We ran AFQMC on cohesion (with the RPA's size correction) on kesterite copper zinc germanium sulfide in I4̄ and found that its auxiliary-field QMC cohesive energy E_coh is 3.70 eV atom⁻¹ and its correlation fraction of the cohesive energy (E_coh^corr/E_coh) is 47 %.

When cubic Fe1 Pd1 Ti2 in Fm3̄m is calculated with r²SCAN, the E_f is -0.3 eV atom⁻¹.

When orthorhombic Ba2 Ga1 Te5 Y1 in Cmc2₁ (gap: G0W0, wavelength: 589, thickness: 500) is calculated with an independent-particle absorption spectrum (r²SCAN, shifted to G0W0's gap), the computed energy of the absorption threshold above the fundamental gap is 0.10 eV, the index of refraction at 589 nm is 2.86 and the refractive-index anisotropy at 589 nm is 0.233.

We ran GGA-PBEsol on cubic Pb1 Pr1 Pt1 in F4̄3m and found that its volume is 26 Å³ per atom.

We ran HSE on tetragonal Ni2 O5 S1 in I4₁/amd (remark: the magnetic order is undecided) and found that its magnetic moment is 0.0 μ_B/atom.

We ran r²SCAN on tetragonal Al1 Be2 Cu1 Fe2 in P4/mmm and found that its compression modulus is 144 GPa.

We ran r²SCAN on tetragonal Ba3 Fe1 N4 Ti1 in P4/nmm (remark: the magnetic order is undecided) and found that its magnetic moment is 0.0 μ_B/atom.

We ran r²SCAN on Cr5S8 in C2/m and found that its E_f is -1.0 eV atom⁻¹.

When Y2BO3N in P3m1 is calculated with r²SCAN, the E_f is -3.0 eV atom⁻¹.

When triclinic C23 F12 K2 N1 P1 Si1(010) surface in P1 (another cut of the same face) is calculated with r²SCAN+rVV10, the surface energy is 0.3 J/m^2.

We ran r²SCAN on Zr3Cu5 in P1 and found that its volume is 16 Å³ per atom.

We ran r²SCAN on tetragonal B1 Co1 Ni1(112) surface in P4/mbm and found that its work function φ is 4.6 eV.